The etch step *RuF2 + *F → RuF3(g) (the Ru is an adatom, and takes F from the terrace) on Ru(10-10) whose terrace holds 4.4 F atoms per nm² (0.92 nm² cell) was studied in RPBE//r²SCAN+rVV10 (remark: not checked against measurements; its electronic state is in doubt; r2SCAN+rVV10's magnetism here may be an artefact), where its activation barrier equals 0.06 eV and its energy barrier of the back reaction from the adsorbed products equals 0.02 eV. Slip by 1/3[11-20] on (0001) in CoSn (No. 191) (between atomic planes 2.10 Å apart) was studied in r²SCAN (remark: not checked against measurements; a lower, probably false magnetic state was set aside), where its γ_usf with in-plane atomic positions held fixed and relaxation along the plane normal equals 1306 mJ/m² and its fraction of the full slip at which the generalized stacking fault energy peaks, relaxed only along the normal equals 0.33. The etch step (*F)(*PF)GaF2 → the surface without it + GaF3(g) (GaF3 leaving; once the site has reacted with 3 F2) on bare GaP(110) surface (1.25 nm² cell) was studied in r²SCAN+rVV10 (remark: it's only for a move to another site; the saddle may be that of another motion), where its gallium-phosphorus distance in the transition-state geometry, for the bond that breaks equals 2.67 angstrom, its fluorine-gallium distance in the transition-state geometry, for the bond that breaks equals 3.27 angstrom and its lower bound on the imaginary-mode wavenumber of the transition state equals 32 cm⁻¹. Within r²SCAN+rVV10, the band of the Ge-B stretch of BH2 bonded to two Ge (the higher in wavenumber of 2 such; one mode per cell) at the reacting site after the step BH3(g) → BH2* + H* (at the two atoms of one dimer (bare Ge and bare Ge)) on (2×1) reconstruction of clean Si(001) (2.4 nm² cell) (remark: not checked against measurements; the product may have lower forms) is found to have an infrared intensity per cell for polarization perpendicular to the surface of 0.1 km/mol. RuAl(110), Al/Ru-terminated: cyclo[CH(CH₂CH₃)CH₂CH₂CH₂CH₂]* → cyclo[C(CH₂CH₃)CH₂CH₂CH₂CH₂]* + H* was studied in rev-vdW-DF2 (remark: not checked against measurements), where its ΔE of reaction with adsorbates at infinite separation equals 0.22 eV. GaP (F-43m) with Si on 6.25% of the P sites (1.5×10²¹ cm⁻³) (periodic array of neutral dopants, at the undoped r2SCAN lattice, site symmetry -43m) was studied in r²SCAN (remark: not checked against measurements), where its avg. NN bond length at the Si atom equals 2.365 angstrom, its shift of Si away from its nominal lattice site equals 0.00 angstrom and its average nearest-neighbor distance of the replaced atom in the undoped crystal equals 2.361 angstrom. a single Ir adatom at a square-microfacet (A-type) step on the Au(111) surface was studied in PBEsol (remark: the adatom is metastable, as it's lower once it enters or rearranges the surface), where its adatom energy at the step bottom relative to the terrace equals -1.434 eV. Within optB88-vdW//rev-vdW-DF2, the reaction Al(acac)Cl* → Al(acac)* + Cl* on Al/Cu-terminated θ-CuAl2(101) (acac: acetylacetonate) (remark: the same calculation in rev-vdW-DF2 missed its lab check; the top lies below the separated reactants or products) is found to have a barrier height from the adsorbed reactant to the transition state of 0.69 eV.